Compound; System; Functional; Remark; Result
the reaction CH3CH2I* → CH3CHI* + H* on Mo(110) precovered with 10.7 O per nm²; 1.12 nm² cell; RPBE//rev-vdW-DF2; "the layer rearranges into a higher form than its reference, and a lower one may exist; an adsorbed state may be short-lived; the layer rearranges into a lower form than its reference; the layer has a lower arrangement that the search missed; further bonds break past the saddle"; Ea,rev (from separately adsorbed products) 0.65 eV
SiH₄* → SiH₃* + H*, Co/Si-terminated CoSi(100), 3.2 Me-amd nm⁻² precoverage; 1.56 nm² cell, Me-amd: N,N'-dimethylacetamidinate; optB88-vdW//rev-vdW-DF2; "the same calculation in rev-vdW-DF2 missed its lab check on clean surfaces' barriers; the layer rearranges into a lower form than its reference; the layer has a lower arrangement that the search missed"; Ea,rev (from separately adsorbed products) 0.69 eV
Si₃H₈* + Cl* → SiH₃SiH₂SiH₂* + HCl* on NbSi₂(101̄2) (Si termination, precovered with 9.1 Cl per nm²); 1.53 nm² of surface per periodic cell; RPBE//rev-vdW-DF2; "the surface itself rearranges; the layer rearranges into a lower form than its reference; the layer rearranges into a higher form than its reference, and a lower one may exist; the layer has a lower arrangement that the search missed; the barrier may be too high, as the path starts above the reactants' lowest state; the search may have missed a lower arrangement of the layer; may include a further rebuilding of the surface"; Ea,rev (from separately adsorbed products) 2.82 eV
HCOOH* dissociation to COOH* + H* on CO/Ir(211) with 9.1 CO species/nm²; 1.09 nm² of surface per periodic cell; RPBE//rev-vdW-DF2; -; Ea,rev (from separately adsorbed products) 1.08 eV
reaction SiH₂Cl₂* → SiHCl₂* + H* on Ru/Si-terminated CsCl-type RuSi(110) precovered with 7.2 Cl per nm²; 0.97 nm² of surface per periodic cell; optB88-vdW//rev-vdW-DF2; "the same calculation in rev-vdW-DF2 missed its lab check on clean surfaces' barriers; the layer rearranges into a higher form than its reference, and a lower one may exist; an adsorbed state may be short-lived; the surface itself rearranges"; Ea,rev (from separately adsorbed products) 0.20 eV
cleavage of NH₃* into NH₂* and H* on the (0001) face of ruthenium predosed with 3.1 Me-amd per square nanometre; 1.59 nm² cell, Me-amd: N,N'-dimethylacetamidinate; RPBE//rev-vdW-DF2; -; "Ea,rev (from separately adsorbed products) 1.61 eV; transition-state energy relative to the gas-phase reactant 1.51 eV"
cleavage of Si₂H₆* into SiH₃SiH₂* and H* on the (111) face of rhodium predosed with 2.5 Me-amd per square nanometre; 1.57 nm² cell, Me-amd: N,N'-dimethylacetamidinate; rev-vdW-DF2; "this method missed its lab check on clean surfaces' barriers; an adsorbate has partly split; the saddle has no imaginary mode on a rigid slab; the saddle is mainly another motion than the bond's breaking; further bonds break past the saddle"; Ea,rev (from separately adsorbed products) 4.50 eV
splitting of surface-bound Si₂H₆ into adsorbed SiH₃SiH₂ and one hydrogen adatom on the silicon-terminated (112) face of tetragonal MoSi₂ precovered with 7.3 oxygen atoms per square nanometer; 1.24 nm² of surface per periodic cell; optB88-vdW//rev-vdW-DF2; "the same calculation in rev-vdW-DF2 missed its lab check on clean surfaces' barriers; the surface itself rearranges; the layer rearranges into a lower form than its reference; counts from the reactant's rearranged layer; may include a further rebuilding of the surface; a lower path may have been missed"; Ea,rev (from separately adsorbed products) 0.80 eV